1. orthorhombic Ga<sub>2</sub>Sn<sub>4</sub>BiAs in Aem2: DFT (LDA) (remark: doubtful: it includes the strain energy of another functional's geometry) energy of formation 0.05 eV/atom
2. orthorhombic ordered MgS<sub>0.2</sub>Se<sub>0.8</sub> in Immm: MACE-MPA-0 (machine-learned potential) energy of formation -1.27 eV/atom
3. Hf6Al2PN in C2/m: DFT-HSE06 energy of formation -0.86 eV/atom
4. Ru5NiSi6 in C2/m: DFT-r2SCAN (remark: doubtful: it includes the strain energy of another functional's geometry) energy of formation -0.52 eV/atom
5. BaCa5O6 in C2/m: DFT-PBEsol energy of formation -2.93 eV/atom
6. orthorhombic RuF2I2 in Cmmm, orthorhombic: rVV10 energy of formation -1.21 eV/atom
7. triclinic Cu<sub>2</sub>HgGeSe<sub>2</sub>Te<sub>2</sub> in P1: PET-MAD-S 1.6 (machine-learned potential) energy of formation -0.21 eV/atom
8. rhombohedral Pb<sub>4</sub>SrTe<sub>5</sub> in R-3m: DFT-r2SCAN energy of formation -0.81 eV/atom
9. hexagonal La<sub>5</sub>Zn<sub>3</sub> in P6<sub>3</sub>/mcm: DFT-PBEsol energy of formation -0.14 eV/atom
10. orthorhombic Cu<sub>3</sub>InSb<sub>2</sub> in Cmcm: DFT-PBEsol energy of formation -0.02 eV/atom
11. tetragonal InSc<sub>2</sub>Ni in P4/mmm: AM05 (remark: doubtful: it includes the strain energy of another functional's geometry) energy of formation -0.48 eV/atom
12. rhombohedral SrBi<sub>2</sub>S<sub>4</sub> in R-3m: vdW-DF-cx (remark: doubtful: it includes the strain energy of another functional's geometry) energy of formation -0.98 eV/atom
13. orthorhombic Fe<sub>4</sub>Cu<sub>3</sub>Pt<sub>2</sub> in Imm2: DFT-PBEsol energy of formation -0.01 eV/atom
14. trigonal PbCo<sub>2</sub>F<sub>6</sub> in P-31m: MS-PBEl (remark: doubtful: it includes the strain energy of another functional's geometry) energy of formation -2.01 eV/atom
15. tetragonal MnGe<sub>2</sub> in I4/mcm: DFT-r2SCAN (remark: doubtful) energy of formation 0.07 eV/atom
16. Zr5In2Sn in I4/mmm: vdW-DF-cx (remark: doubtful: it includes the strain energy of another functional's geometry) energy of formation -0.39 eV/atom
17. tetragonal CoNi<sub>2</sub>In in P4/mmm: PET-OMat-S (machine-learned potential) energy of formation 0.08 eV/atom
18. triclinic Cu<sub>2</sub>B<sub>2</sub>S<sub>3</sub>Se in P1: DFT-PBEsol energy of formation -0.34 eV/atom
19. monoclinic Ge<sub>6</sub>Se<sub>5</sub> in C2/m: DFT-PBEsol energy of formation -0.06 eV/atom
20. trigonal Au<sub>5</sub>Cu<sub>4</sub>Bi in P3m1: BEEF-vdW energy of formation 0.05 eV/atom
21. cubic Rb<sub>2</sub>SiH<sub>6</sub> in Fm-3m: r²SCAN+D3(BJ) energy of formation -0.28 eV/atom
22. monoclinic Cu<sub>2</sub>PbS<sub>3</sub> in Cc: PET-OMAD-S (machine-learned potential) energy of formation -0.26 eV/atom
23. Hf2Sn in I4/mcm: RPA@r²SCAN energy of formation -0.32 eV/atom
24. monoclinic La<sub>2</sub>Sc<sub>4</sub>P<sub>2</sub>S in Cm: MACE-MPA-0 (machine-learned potential) energy of formation -1.06 eV/atom
25. Li2SrSe2 in P-3m1: MACE-MPA-0+D3(BJ) (machine-learned potential) energy of formation -1.64 eV/atom
26. trigonal Hg<sub>2</sub>ZnS<sub>3</sub> in P-3m1: DFT-PBEsol energy of formation -0.23 eV/atom
27. fluorite-type GeO<sub>2</sub>: optPBE-vdW energy of formation -1.11 eV/atom; vs measured: GeO2 (phase not stated): formation enthalpy = -538 kJ/mol, or -1.86 eV/atom (298 K)
28. YScAu2Pb2 in P3m1: DFT-r2SCAN energy of formation -0.66 eV/atom
29. tetragonal Fe<sub>3</sub>Ru<sub>4</sub>Si in I4/mmm: DFT-r2SCAN energy of formation -0.19 eV/atom
30. trigonal VMo<sub>2</sub>Si<sub>2</sub>C<sub>5</sub> in P3m1: SevenNet-l3i5 (machine-learned potential) energy of formation 0.19 eV/atom
31. rhombohedral Y<sub>2</sub>SeH<sub>4</sub> in R-3m: DFT-PBEsol energy of formation -1.05 eV/atom
32. monoclinic YTeS in Cm: DFT-r2SCAN energy of formation -1.61 eV/atom